Calculated properties

Compound; Case; Theory; Remark; Sublimation energy excluding zero-point and thermal contributions [kJ mol⁻¹]; Heat of sublimation at 298 K (approximated as static energy − 2RT) [kJ mol⁻¹]
sublimation 1/3 Ag3(C8H10F3N2)3(s) → AgC8F3H10N2(g) (C8H10F3N2 has SMILES CC(C)(C)c1cc(C(F)(F)F)[n-]n1); molecular solid with P21/c symmetry, 4-formula-unit primitive cell, idealized ordered version of a disordered crystal; r2SCAN-D4//rev-vdW-DF2; the same calculation in rev-vdW-DF2 missed its lab check on differences between like compounds; 285.6; 280.6